YCu3Ga2 (P63/mmc) | LDA | density of states within about 0.4 eV of the Fermi level: 0.437 states/eV per atom
Mo4Cr3 (I4/mmm), Fe substituting for Cr (8-fold site), 1 in 15 | r2SCAN | density of states within about 0.4 eV of the Fermi level: 0.724 states/eV per atom | spin polarisation near the Fermi level: 3.47 % | net spin moment of the cell: 2.723 μB | largest spin moment on one atom: 2.607 μB
KCrS2 (P-3m1), (10-10) surface, 12.4 Å film | LDA (remark: doubtful: it includes the strain energy of another functional's geometry) | surface energy: 0.58 J/m²
D022 NbAl3 (I4/mmm), Cd substituting for Al (site 2 of 2), 1 in 27 | r2SCAN | lattice constant a: 3.839 Å | lattice constant c: 8.641 Å | mean distance from the doped site to its 12 nearest neighbours: 2.858 Å | change in volume per atom: 0.992 %
orthorhombic MgLa2(001) surface (Cmcm, orthorhombic), 14.3 Å thick film | vdW-DF (remark: doubtful: it includes the strain energy of another functional's geometry) | surface energy: 0.84 J/m²
tetragonal SrCd2Ge2 (I4/mmm, tetragonal), Al_{Ge} defect, substitution level 1/10 | LDA | density of states within about 0.4 eV of the Fermi level: 0.321 states/eV per atom
orthorhombic Mg2LaPt(010) surface (Cmcm, orthorhombic), 15.5 Å thick film | PBEsol | theoretical band gap: 0.00 eV
hexagonal Nb2PtAl3 (P6_3/mmc, hexagonal) | PBEsol | density of states within about 0.4 eV of the Fermi level: 0.422 states/eV per atom | shear modulus (Hill average): 108.5 GPa | Young's modulus (Hill average): 270.8 GPa | elastic constant C11: 315.3 GPa | elastic constant C12: 85.14 GPa | elastic constant C13: 118.3 GPa
rhombohedral Na2AgSbBr6 (R3, rhombohedral), V_{Br}[0] defect (site 2 of 2), supercell of 30 atoms | mTASK | net spin moment of the cell: 1 μB | largest spin moment on one atom: 0.396 μB
rhombohedral Sc2GeTe (R3m, rhombohedral), Se_{Te} defect, substitution level 1/7 | PBEsol | substitution energy: -0.62 eV
tetragonal dilithium cyanamide(100) surface (I4/mmm, tetragonal), 5.5 Å thick film | LAK (remark: doubtful: it includes the strain energy of another functional's geometry) | surface energy: 0.48 J/m²
orthorhombic Co3Ag (Pmmn, orthorhombic) | HSE06 | density of states within about 0.4 eV of the Fermi level: 0.259 states/eV per atom | spin polarisation near the Fermi level: -2.88 % | largest spin moment on one atom: 2.324 μB